Calculations on the reaction Hf(NMe2)4 → C8H23HfN4* + H* (by C-H scission; Hf(NMe2)4 = tetrakis(dimethylamido)hafnium) at a full inhibitor layer of 1-hexyne (bound by BuCCH → C6H9* + ½ H2; 5.4 per nm²), less one molecule per cell, on clean tungsten (110) surface (A = 1.48 nm² per cell) with r²SCAN+rVV10 yield a reacting C-H distance at the transition state of 1.75 Å, a reacting H-W distance at the transition state of 2.01 Å and a reacting C-W distance at the transition state of 3.30 Å.
With ωB97M-V//r²SCAN+rVV10, we obtain for the reaction [C6H6N]* + Hf(MeCp)2Me2 → Me* + [C6H6N]Hf(MeCp)2Me (Hf(MeCp)2Me2 = dimethylbis(methylcyclopentadienyl)hafnium) at a full inhibitor layer of aniline (bound by aniline + OH* → C6H6N* + H2O; 4.2 per nm²), less one molecule per cell, on amorphous HfO2 with 6.7 OH per nm² (1.19 nm² cell) (remark: not checked against measurements; one patch of a glass that a learned potential made) an adsorbed-product state energy with respect to the isolated reactants of -0.67 eV and a reaction energy from the separated reactants to the separated products of 0.66 eV.
Calculations on a Zn atom (bonded to 4 O; 3.85 Å from the defect) at an O vacancy (charge +2; the missing O was bonded to 1 In and 2 Zn; nearest metals Zn at 2.6 Å, Zn at 2.7 Å, In at 3.1 Å, Zn at 3.5 Å and Ga at 3.6 Å) in a-InGaZnO$_4$ obtained at a quenching rate of 270 K ps⁻¹ with HSE06 on r²SCAN geometries (remark: such values missed their lab check; a learned potential made the glass; includes a lasting rearrangement of the glass) yield a ⁶⁷Zn quadrupolar coupling constant C_Q of 24.4 MHz.
With HSE06, we obtain for a substitutional Mn dopant (MnSi) in diamond cubic silicon (M$_{tot}$ = 2 μ_B at q = +1, M$_{tot}$ = 3 μ_B at q = 0) (remark: may be a broken-symmetry spin state; from an extrapolated curve; such barriers missed their lab check, and real ones can be far lower) a classical electron-capture energy barrier from the crossing of the configuration-coordinate curves, initial charge +1 of 1.73 eV and a hole capture barrier E$_b$ (classical, CCD, initial charge state q = 0) of 0.06 eV.
With r²SCAN+rVV10, we obtain for the reaction [C6H5O]* + MoO2Cl2 → Cl* + [C6H5O]MoO2Cl at a full inhibitor layer of phenol (bound by phenol + OH* → C6H5O* + H2O; 3.6 per nm²), less one molecule per cell, on amorphous Al2O3 with 7.2 OH per nm² (1.11 nm² cell) (remark: one patch of a glass that a learned potential made; the slab has a lower form) a q$_{Bader}$ of the reacting Al atom at the transition state of 2.58 e, a q$_{Bader}$ of the reacting O atom at the transition state of -1.34 e, a q$_{Bader}$ of the reacting Mo atom at the transition state of 2.53 e and a q$_{Bader}$ of the reacting Cl atom at the transition state of -0.62 e.
Calculations on the reaction B(C2H5)3(g) → B(C2H5)2* + C2H5* (dissociative adsorption; B(C2H5)2 goes to the N atom and C2H5 to the Ga atom) at two bonded surface atoms (bare Ga and bare N) on clean GaN(10$\bar{1}$0) surface (A = 1.32 nm² per surface cell) with ωB97M-V//r²SCAN+rVV10 (remark: not checked against measurements) yield an E$_{ads}$ before reaction (negative = bound) of -1.68 eV and a ΔE$_{rxn}$ from the separated reactants to the product of -2.93 eV.
With transition-state theory on rev-vdW-DF2//r²SCAN+rVV10, we obtain for the reaction Ru(EtCp)(NC4H4) → C11H12NRu* + H* (by C-H scission; Ru(EtCp)(NC4H4) = (ethylcyclopentadienyl)(pyrrolyl)ruthenium) at a full inhibitor layer of butanethiol (bound by BuSH → C4H9S* + ½ H2; 5.7 per nm²) on clean ruthenium (0001) surface (1.57 nm² supercell, gas pressure 10 Pa) (remark: not checked against measurements; from a constrained structure, not a true saddle; the final products' energy is unknown; the inhibitors move aside, over an unknown barrier; with estimated vibrations) a log10 of the site-normalized net reaction rate in s⁻¹ at 150 °C, with competing channels neglected of -63.1, a log10 of the site-normalized net reaction rate in s⁻¹ at 250 °C, with competing channels neglected of -51.3 and a log10 of the site-normalized net reaction rate in s⁻¹ at 350 °C, with competing channels neglected of -43.3.
Calculations on the gas-phase reaction Zr(NMe2)3(OiPr) → Zr(NMe2)2(OiPr) + NMe2 with ωB97M-V//PBE0-D3(BJ) (remark: not checked against measurements) yield a bond dissociation energy at 298 K (as an enthalpy) of 366.3 kJ mol⁻¹, a ΔG$_{rxn}$ at 298 K and 1 bar of 309 kJ mol⁻¹, a ΔG$_{rxn}$ at 500 K and 1 bar of 269 kJ mol⁻¹ and a ΔG$_{rxn}$ at 700 K and 1 bar of 230 kJ mol⁻¹.